SrAu2Cu in R-3m, (10-10) surface, film 7.7 angstroms in thickness / r2SCAN / mean nearest-neighbour distance: 2.726 Å / z_max − z_min of the slab's atomic positions: 6.205 Å / smallest interatomic separation: 2.546 Å
K4BeP2 in R-3m, (11-20) surface, film 5.5 angstroms in thickness / HSE06 / mean nearest-neighbour distance: 2.582 Å / z_max − z_min of the slab's atomic positions: 3.516 Å / smallest interatomic separation: 1.975 Å
ytterbium orthovanadate (YbVO4) in I41/amd, (110) surface, film 4.9 angstroms in thickness / PBEsol / mean nearest-neighbour distance: 1.787 Å / z_max − z_min of the slab's atomic positions: 4.504 Å / smallest interatomic separation: 1.684 Å
Sc2Ge2Te5 in Cm, (010) surface, film 11.7 angstroms in thickness / r2SCAN / mean nearest-neighbour distance: 2.788 Å / z_max − z_min of the slab's atomic positions: 9.681 Å / smallest interatomic separation: 2.734 Å
TiCu4 in I4/m, (100) surface, film 8.7 angstroms in thickness / r2SCAN / mean nearest-neighbour distance: 2.486 Å / z_max − z_min of the slab's atomic positions: 7.764 Å / smallest interatomic separation: 2.405 Å
In2PAs in Pmc21, (010) surface, film 21.9 angstroms in thickness / HSE06 / mean nearest-neighbour distance: 2.572 Å / z_max − z_min of the slab's atomic positions: 20.13 Å / smallest interatomic separation: 2.546 Å
Hf2TiO6 in P42/mnm, (001) surface, film 14.0 angstroms in thickness / HSE06 / mean nearest-neighbour distance: 1.951 Å / z_max − z_min of the slab's atomic positions: 12.45 Å / smallest interatomic separation: 1.848 Å
Ni3Cu2Al in P-3m1, (0001) surface, film 12.3 angstroms in thickness / r2SCAN / mean nearest-neighbour distance: 2.465 Å / z_max − z_min of the slab's atomic positions: 10.58 Å / smallest interatomic separation: 2.447 Å
RbNaPb2As2 in P3m1, (11-20) surface, film 4.3 angstroms in thickness / HSE06 / mean nearest-neighbour distance: 2.819 Å / z_max − z_min of the slab's atomic positions: 4.149 Å / smallest interatomic separation: 2.664 Å
IrRh in Pmmn, (001) surface, 10.8 Å film / r2SCAN / mean nearest-neighbour distance: 2.627 Å / z_max − z_min of the slab's atomic positions: 9.243 Å / smallest interatomic separation: 2.590 Å
CuIn2AsSe2 in I-4m2, (100) surface, 6.3 Å film / r2SCAN / mean nearest-neighbour distance: 2.500 Å / z_max − z_min of the slab's atomic positions: 4.811 Å / smallest interatomic separation: 2.365 Å
Zr4NiBi2 in I4/mcm, (101) surface, 11.5 Å film / r2SCAN / mean nearest-neighbour distance: 2.729 Å / z_max − z_min of the slab's atomic positions: 10.52 Å / smallest interatomic separation: 2.472 Å
MoNi2Cu in P4/mmm, (110) surface, film 5.5 angstroms in thickness / r2SCAN / mean nearest-neighbour distance: 2.482 Å / z_max − z_min of the slab's atomic positions: 3.603 Å / smallest interatomic separation: 2.457 Å
SrGeF in R-3m, (11-20) surface, film 8.1 angstroms in thickness / r2SCAN / mean nearest-neighbour distance: 2.455 Å / z_max − z_min of the slab's atomic positions: 6.582 Å / smallest interatomic separation: 2.432 Å
Co2NiCu3 in P3m1, (11-20) surface, film 6.2 angstroms in thickness / PBEsol / mean nearest-neighbour distance: 2.376 Å / z_max − z_min of the slab's atomic positions: 4.921 Å / smallest interatomic separation: 2.263 Å
Ni8Te in I4/mmm, (001) surface, film 3.6 angstroms in thickness / r2SCAN / mean nearest-neighbour distance: 2.402 Å / z_max − z_min of the slab's atomic positions: 2.833 Å / smallest interatomic separation: 2.351 Å
Pd3PtGe2 in C2/c, (001) surface, film 5.7 angstroms in thickness / r2SCAN / mean nearest-neighbour distance: 2.441 Å / z_max − z_min of the slab's atomic positions: 4.070 Å / smallest interatomic separation: 2.376 Å
Sr2Pd2Bi3, (100)-oriented slab, ~11 Å thick, indexed on the ordered crystal's axes, outermost Bi replaced by Sb / PBEsol / mean nearest-neighbour distance: 2.824 Å / distance between the outermost atomic planes: 8.165 Å / shortest interatomic distance between a substituted site and the remainder of the film: 2.615 Å
Ti2Sn3S4Se6 in Cm, 2D form, 1 ML / r²SCAN+D3(BJ) / mean nearest-neighbour distance: 2.543 Å / distance between the outermost atomic planes: 3.313 Å / length of lattice vector a: 3.662 Å / unit-cell edge length b: 31.81 Å
ZrCo4Ge6 in I-42m, (100) surface, film 9.2 angstroms in thickness / r2SCAN / mean nearest-neighbour distance: 2.334 Å / z_max − z_min of the slab's atomic positions: 8.252 Å / smallest interatomic separation: 2.242 Å
Pd5AuIn6 in P2/m, (001) surface, 7.0 Å film / PBEsol / mean nearest-neighbour distance: 2.777 Å / z_max − z_min of the slab's atomic positions: 5.006 Å / smallest interatomic separation: 2.701 Å
Pt8Pd in I4/mmm, (110) surface, film 11.7 angstroms in thickness / r2SCAN / mean nearest-neighbour distance: 2.748 Å / z_max − z_min of the slab's atomic positions: 9.707 Å / smallest interatomic separation: 2.735 Å
CrPd8 in I4/mmm, (100) surface, film 12.3 angstroms in thickness / PBEsol (remark: not the ground state) / mean nearest-neighbour distance: 2.673 Å / z_max − z_min of the slab's atomic positions: 10.80 Å / smallest interatomic separation: 2.635 Å
Sc4In2O in I4/mmm, (001) surface, film 7.5 angstroms in thickness / r2SCAN / mean nearest-neighbour distance: 2.468 Å / z_max − z_min of the slab's atomic positions: 4.657 Å / smallest interatomic separation: 2.164 Å
CaVGe3 in P63/mmc, (10-10) surface, film 10.6 angstroms in thickness / r2SCAN / mean nearest-neighbour distance: 2.625 Å / z_max − z_min of the slab's atomic positions: 9.589 Å / smallest interatomic separation: 2.517 Å
Ca2Pd4InSn in P-3m1, (10-10) surface, film 7.9 angstroms in thickness / r2SCAN / mean nearest-neighbour distance: 2.728 Å / z_max − z_min of the slab's atomic positions: 6.268 Å / smallest interatomic separation: 2.625 Å
Mn2CoO6 in C2/m, 2D form, 2-layer / r²SCAN+D3(BJ) (remark: not the ground state) / mean nearest-neighbour distance: 1.879 Å / distance between the outermost atomic planes: 6.407 Å / average interlayer distance d: 4.505 Å
Sc2Si3 in Fdd2, (100) surface, 4.5 Å film / r2SCAN / mean nearest-neighbour distance: 2.530 Å / z_max − z_min of the slab's atomic positions: 3.471 Å / smallest interatomic separation: 2.420 Å
Cu2CdGeSTe3 in Cm, (010) surface, film 4.2 angstroms in thickness / HSE06 / mean nearest-neighbour distance: 2.404 Å / z_max − z_min of the slab's atomic positions: 4.221 Å / smallest interatomic separation: 2.230 Å
Nb2MoNi in P4/mmm, (110) surface, 6.8 Å film / r2SCAN / mean nearest-neighbour distance: 2.632 Å / z_max − z_min of the slab's atomic positions: 4.498 Å / smallest interatomic separation: 2.536 Å
Au2Ag in I4/mmm, (001) surface, 18.4 Å film / r2SCAN / mean nearest-neighbour distance: 2.895 Å / z_max − z_min of the slab's atomic positions: 16.48 Å / smallest interatomic separation: 2.884 Å
CuGa2AsSe2 in Cmc21, (100) surface, film 11.9 angstroms in thickness / HSE06 / mean nearest-neighbour distance: 2.396 Å / z_max − z_min of the slab's atomic positions: 10.41 Å / smallest interatomic separation: 2.371 Å